Simulation summary

When a neutral S atom on Si's site in H-covered Si(001)-2×1, strained by −1.5% in its plane (2.29 nm² cell) is calculated with RPBE//r2SCAN+rVV10 (remark: r2SCAN+rVV10 missed its lab check; includes a rearrangement of the surface), the segregation energy from the ninth atomic layer to the top atomic layer (negative if favourable) is -0.46 eV and the segregation energy from the ninth atomic layer to the third atomic layer (under a dimer row) (negative if favourable) is -0.40 eV.
We ran r2SCAN+rVV10 on a neutral Bi atom on Si's site in H/Si(001)-(2×1) with ε∥ = −1.5% (2.29 nm² slab cell) (remark: this method missed its lab check; the dopant has lost some of that site's bonds) and found that its segregation energy from the ninth atomic layer to the top atomic layer (negative if favourable) is -0.29 eV.
When a neutral As atom on C's site in H-covered diamond(001)-2×1 (1.01 nm² cell) is calculated with HSE06-D3(BJ)//r2SCAN+rVV10 (remark: r2SCAN+rVV10 missed its lab check; a carrier lies partly on the slab's underside; includes a rearrangement of the surface; its electronic state is in doubt; may include the trapping of the dopant's carrier), the segregation energy from the ninth atomic layer to the top atomic layer (negative if favourable) is -5.35 eV, the segregation energy from the ninth atomic layer to the second atomic layer (negative if favourable) is -4.10 eV and the segregation energy from the ninth atomic layer to the top atomic layer, with that site's H gone to the gas as ½ H2 (negative if favourable) is -7.55 eV.
We ran HSE06-D3(BJ)//r2SCAN+rVV10 on a neutral N atom on Si's site in biaxially strained (−3.0%) clean Si(001)-(2×1) (2.22 nm² slab cell) (remark: r2SCAN+rVV10 missed its lab check; includes a rearrangement of the surface; its electronic state is in doubt) and found that its segregation energy from the ninth atomic layer to the top atomic layer (negative if favourable) is -2.12 eV, its segregation energy from the ninth atomic layer to the third atomic layer (between the dimer rows) (negative if favourable) is 0.22 eV, its segregation energy from the ninth atomic layer to the third atomic layer (under a dimer row) (negative if favourable) is -1.26 eV, its segregation energy from the ninth atomic layer to the fourth atomic layer (between the dimer rows) (negative if favourable) is 0.10 eV, its segregation energy from the ninth atomic layer to the fourth atomic layer (under a dimer row) (negative if favourable) is -1.15 eV and its segregation energy from the ninth atomic layer to the sixth atomic layer (negative if favourable) is 0.07 eV.
We ran HSE06-D3(BJ)//r2SCAN+rVV10 on a neutral In atom on Si's site in Br-covered Si(001)-2×1 (2.36 nm² cell) (remark: r2SCAN+rVV10 missed its lab check; its electronic state is in doubt) and found that its segregation energy from the ninth atomic layer to the top atomic layer (negative if favourable) is -0.65 eV, its segregation energy from the ninth atomic layer to the second atomic layer (negative if favourable) is -0.16 eV, its segregation energy from the ninth atomic layer to the third atomic layer (between the dimer rows) (negative if favourable) is -0.29 eV, its segregation energy from the ninth atomic layer to the third atomic layer (under a dimer row) (negative if favourable) is 0.14 eV, its segregation energy from the ninth atomic layer to the fourth atomic layer (between the dimer rows) (negative if favourable) is -0.21 eV and its segregation energy from the ninth atomic layer to the fourth atomic layer (under a dimer row) (negative if favourable) is 0.15 eV.
We ran RPBE//r2SCAN+rVV10 on a neutral Te atom on Si's site in biaxially strained (−1.5%) clean Si(001)-(2×1) (2.29 nm² slab cell) (remark: r2SCAN+rVV10 missed its lab check; includes a rearrangement of the surface; may include the trapping of the dopant's carrier) and found that its segregation energy from the ninth atomic layer to the top atomic layer (negative if favourable) is -3.36 eV, its segregation energy from the ninth atomic layer to the third atomic layer (under a dimer row) (negative if favourable) is -0.78 eV and its segregation energy from the ninth atomic layer to the fourth atomic layer (under a dimer row) (negative if favourable) is -1.12 eV.